crystal & symmetry & functional & remark & result & observed \\
\hline
NaAsF4 & Cmcm & LDA & - & computed smallest direct gap 4.501 eV & - \\
WMn & #221 & PBEsol & not the ground state & formation energy 0.1 eV/atom & - \\
HfSi3O8 & #21 & PBEsol & - & lowest optical phonon at the zone centre (negative if imaginary) 138.2 cm⁻¹; mean electronic relative permittivity 3.621; long-wavelength refractive index (mean over directions) 1.903 & - \\
33R-SiC & - & LDA & - & electron effective mass 0.49 m_e & SiC (phase not stated): electron mass = 0.6 m_e \\